{"compound": "bare anatase TiO2(101)", "system": "Cl atom (bonded to Ta; 2.4 Å above the adsorbate-free surface's top heavy atom; one of 2 alike) of intact adsorbed TaCl5, coverage 0.86 per nm²", "method": "r2SCAN ΔSCF on r2SCAN+rVV10 geometries", "remark": "not checked against measurements", "Cl 2p3/2 binding energy shift with respect to the mean Cl bonded to Ta in the free TaCl5 molecule (5 atoms) [eV]": -1.76, "initial-state Cl 2p3/2 core-level shift vs. Cl bonded to Ta in gas-phase TaCl5, averaged over 5 such atoms [eV]": -0.56, "chlorine 2p3/2 shift, final-state (screening) part, relative to Cl bonded to Ta in gaseous TaCl5, averaged over 5 such atoms [eV]": -1.20}
{"compound": "reaction HfCp2N* + H* → HfCpN* + CpH* on Hf/N-terminated HfN(100)", "method": "harmonic transition-state theory on r2SCAN+rVV10//rev-vdW-DF2", "remark": "the same calculation in rev-vdW-DF2 missed its lab check on barriers; an adsorbate's ring lies on the surface, and has nearly left its metal; the saddle is only one stage's, and another may be higher; the barrier may be far too high, as the path may not begin at the reactant's lowest pose; DFT didn't follow the whole path", "log10 of the forward rate constant in s⁻¹ at 200 °C, per site at unit coverages": -14.8, "log10 of the forward rate constant in s⁻¹ at 300 °C, per site at unit coverages": -9.9, "log10 of the forward rate constant in s⁻¹ at 400 °C, per site at unit coverages": -6.4}
{"compound": "gaseous SnMe", "system": "name: methyltin", "method": "binary-encounter-Bethe (BEB) theory on Hartree-Fock orbitals with an ωB97M-V threshold", "remark": "this method missed its lab check", "maximum total ionisation cross section by electron impact [Å²]": 8.31}
{"compound": "amorphous-state HfOF2", "system": "reaction Hf(NMe2)3* + F* + Ga(NMe2)3(g) → Hf(NMe2)4* + GaF(NMe2)2(g) at a top Hf atom (originally bonded to 6 F), A = 1.39 nm² per surface cell", "method": "RPBE//r2SCAN+rVV10", "remark": "not checked against measurements; one site of one small amorphous model", "reaction energy for uptake of the ligand [eV]": 1.10}